DFT results

Ti3Nb2AlRu6 in C2/m | AM05 (remark: doubtful: it includes the strain energy of another functional's geometry) | energy of mixing from TiNbRu2 and TiAlRu2 in the P4/mmm structure -60.37 meV/atom
1T-HfSe2 in P-3m1, ε_[11-20] = -2.4%, uniaxial | r²SCAN+D3(BJ) (remark: without LO-TO splitting) | highest zone-center phonon 228 cm⁻¹
Ti4BN3 in Pm-3m | PBEsol | volume 9.7 Å³ per atom
VTi2SiC4 in P3m1 | HSE06 | density of states within about 0.2 eV of the Fermi level 0.198 states/eV per atom | shear modulus (Hill average) 72.11 GPa | Young's modulus (Hill average) 193.2 GPa | elastic constant C11 335.6 GPa | elastic constant C12 140.3 GPa | elastic constant C13 128.9 GPa
Al3P2Sb in I-4m2, (001) biaxial strain, ε = -1% | r²SCAN | energy relative to the unstrained cell 1.769 meV/atom | mean in-plane stress, positive in tension -1.233 GPa
NaHg2AlS4 in I-42m | PET-OMat-S+D3(BJ) (machine-learned potential) | bulk modulus 48 GPa
YRhC2 in Amm2, ε_[010] = -1%, uniaxial | LDA+SOC | density of states within about 0.2 eV of the Fermi level 0.203 states/eV per atom
LiMgPtSn in F-43m | LDA | formation energy -0.71 eV per atom
CsNa2As in Fm-3m | PBE0 | theoretical band gap 1.80 eV
Ta6As5P in P-62m | MACE-MPA-0 (machine-learned potential) | elastic constant C44 159.9 GPa | Poisson's ratio (Hill average) 0.270 | longitudinal speed of sound in a polycrystal 5.568 km/s | transverse speed of sound in a polycrystal 3.123 km/s | elastic Debye temperature 402.6 K
GaAl2NP2 in P3m1, (0001) biaxial strain, ε = +0.5% | HSE06 (remark: doubtful: the cell may not be fully relaxed) | theoretical smallest direct gap 0.885 eV
MoPt3Cu2 in P4/mmm | r²SCAN | formation energy -0.26 eV per atom